Computed values

Formula  Space group  Case  Method  Result
Ge4STe3  R3m  +1% biaxial strain in the (0001) plane  HSE06  cell length a 8.279 Å; unit cell dimension c 10.72 Å; theoretical density 5.524 g/cc; mean nearest-neighbor separation 2.633 Å; min. Ge–1NN distance 2.458 Å; longest Ge bond length in the first coordination shell 3.180 Å
CH4N2Se  No. 129  at 1 GPa  HSE06+D3  cell length a 5.469 Å; unit cell dimension c 6.222 Å; theoretical density 2.195 g/cc; mean nearest-neighbor separation 1.158 Å; min. N–1NN distance 1.029 Å; longest N bond length in the first coordination shell 1.182 Å